Calculated properties

At the DFT (PBEsol) level, K2HfH6 [P-62m] shows a θ_D from the mean sound velocity of 359.7 K.